Simulation summary

B substituting for Zn (site 1 of 4) in Cd2Zn4SeTe5 (space group P1) (1 in 8) was studied in PBEsol+D3(BJ) (remark: doubtful: it includes the strain energy of another functional's geometry), where its ΔE$_{sub}$ equals 2.94 eV.
K substituting for Sr (site 2 of 2) in BaSr2Cu (space group R3m) (1 in 14) was studied in DFT-HSE06, where its ΔE$_{sub}$ equals 0.69 eV.
A barium atom occupying a strontium lattice site in rhombohedral SrSi$_2$ (strontium disilicide) (space group R$\bar{3}$m, no. 166) (on 1 of 8 sublattice sites) was studied in OFR2 (remark: doubtful: it includes the strain energy of another functional's geometry), where its ΔE$_{sub}$ equals 0.14 eV.
K substituting for Nb (8-fold site) in Nb5Si3 (space group P63/mcm) (1 in 20) was studied in GAM, where its ΔE$_{sub}$ equals 8.54 eV.
Within DFT-r2SCAN, As substituting for Cu in L12 PdCu3 (space group Pm-3m) (1 in 24) is found to have a ΔE$_{sub}$ of -0.36 eV.
A niobium atom occupying a titanium lattice site in hexagonal Zr$_3$TiWSi$_3$ (space group P$\bar{6}$c2, no. 188) (on 1 of 4 sublattice sites) was studied in DFT-r2SCAN, where its ΔE$_{sub}$ equals 0.15 eV.
A tin atom occupying an antimony lattice site in double perovskite Ba$_2$ScSbO$_6$ (on 1 of 4 sublattice sites) was studied in DFT-PBEsol, where its ΔE$_{sub}$ equals 1.49 eV.
Within DFT-HSE06, In substituting for Al in HfTi2Al4 (space group I4/mmm) (1 in 16) is found to have a ΔE$_{sub}$ of 0.66 eV.
Within r2SCAN+rVV10, an iron atom occupying a nickel lattice site (site 1 of 2) in cubic Ti$_6$Ni$_7$Al$_{16}$ (space group Fm$\bar{3}$m, no. 225) (on 1 of 7 sublattice sites) is found to have a ΔE$_{sub}$ of 1.05 eV.
Within DFT-r2SCAN, a lead atom occupying a tin lattice site in tetragonal Sr$_2$SnO$_4$ (distrontium stannate) (space group P4$_2$/ncm, no. 138) (on 1 of 4 sublattice sites) is found to have a ΔE$_{sub}$ of 3.03 eV.
A gallium atom occupying an aluminum lattice site (site 1 of 6) in trigonal RhCu$_3$Al$_6$ (space group P3m1, no. 156) (on 1 of 18 sublattice sites) was studied in r2SCAN+SOC, where its ΔE$_{sub}$ equals 0.26 eV.
An arsenic atom occupying a selenium lattice site (site 5 of 5) in trigonal Mg$_3$Cd$_3$Se$_5$Te (space group P3m1, no. 156) (on 1 of 20 sublattice sites) was studied in DFT-r2SCAN, where its ΔE$_{sub}$ equals 2.97 eV.